Calculated properties

BiAsS3 (space group Pnma) by the study of doping limits (r2SCAN+rVV10, against HSE06's band edges) → n-type dopability limit below the conduction-band minimum (CBM) 0.601 eV
orthorhombic ordered Ga0.2Al0.8Sb (space group Imm2, orthorhombic) by the study of doping limits (r2SCAN, against HSE06's band edges) → n-type dopability limit below the conduction-band minimum (CBM) 0.01 eV, p-type pinning level E_pin − E_VBM -0.56 eV
orthorhombic YAsTe (space group Pnma, orthorhombic) by the study of doping limits (r2SCAN, against HSE06's band edges) → n-type dopability limit below the conduction-band minimum (CBM) -0.358 eV, p-type pinning level E_pin − E_VBM -0.46 eV
hexagonal Ca3AsP2 (space group P-62m, hexagonal) by the study of doping limits (r2SCAN, against HSE06's band edges) → n-type dopability limit below the conduction-band minimum (CBM) -0.603 eV, p-type pinning level E_pin − E_VBM -0.68 eV
tetragonal Ag2InGaSe4 (space group I-4, tetragonal) by the study of doping limits (r2SCAN+rVV10, against HSE06's band edges) → n-type dopability limit below the conduction-band minimum (CBM) 0.11 eV, p-type pinning level E_pin − E_VBM -0.01 eV
orthorhombic Ba2ZnP2 (space group Ibam, orthorhombic) by the study of doping limits (r2SCAN+rVV10, against HSE06's band edges) → n-type dopability limit below the conduction-band minimum (CBM) 0.07 eV, p-type pinning level E_pin − E_VBM -0.17 eV, lower of the n-type and p-type doping limits -0.17 eV
monoclinic Cu2SiSe3 (space group Cc, monoclinic) by the study of doping limits (r2SCAN+rVV10, against HSE06's band edges) → n-type dopability limit below the conduction-band minimum (CBM) 0.87 eV, p-type pinning level E_pin − E_VBM -0.58 eV, lower of the n-type and p-type doping limits -0.58 eV
r-boron monosulfide by the study of doping limits (r2SCAN+rVV10, against HSE06's band edges) → n-type dopability limit below the conduction-band minimum (CBM) 0.23 eV, p-type pinning level E_pin − E_VBM -1.99 eV
cubic La3Bi5O12 (space group I-43m, cubic) by the study of doping limits (r2SCAN, against HSE06's band edges) → n-type dopability limit below the conduction-band minimum (CBM) 0.96 eV, p-type pinning level E_pin − E_VBM 1.08 eV
monoclinic SbAs3Te6 (space group P21/m, monoclinic) by the study of doping limits (r2SCAN+rVV10, against HSE06's band edges) → n-type dopability limit below the conduction-band minimum (CBM) 0.25 eV, p-type pinning level E_pin − E_VBM -0.06 eV
tetragonal MgBeSn2As4 (space group I-4, tetragonal) by the study of doping limits (r2SCAN, against HSE06's band edges) → n-type dopability limit below the conduction-band minimum (CBM) -0.065 eV, p-type pinning level E_pin − E_VBM 0.29 eV
orthorhombic Cu8SiS6 (space group Pmn21, orthorhombic) by the study of doping limits (r2SCAN, against HSE06's band edges) → n-type dopability limit below the conduction-band minimum (CBM) 1.17 eV, p-type pinning level E_pin − E_VBM 0.09 eV, larger of the n-type and p-type doping limits 1.17 eV
triclinic Cu2InAlSeS3 (space group P1, triclinic) by the study of doping limits (r2SCAN, against HSE06's band edges) → n-type dopability limit below the conduction-band minimum (CBM) 0.44 eV, p-type pinning level E_pin − E_VBM -0.13 eV, larger of the n-type and p-type doping limits 0.44 eV
Rb2CdGeSe4 (space group I-42m) by the study of doping limits (r2SCAN, against HSE06's band edges) → n-type dopability limit below the conduction-band minimum (CBM) 1.07 eV
Cu2GaAlSe4 (space group I-4) by the study of doping limits (r2SCAN, against HSE06's band edges) → n-type dopability limit below the conduction-band minimum (CBM) 0.75 eV, p-type pinning level E_pin − E_VBM -0.28 eV, larger of the n-type and p-type doping limits 0.75 eV
tetragonal CaSmAlO4 (space group I4mm, tetragonal) by the study of doping limits (r2SCAN, against HSE06's band edges) → n-type dopability limit below the conduction-band minimum (CBM) 0.54 eV, p-type pinning level E_pin − E_VBM 1.46 eV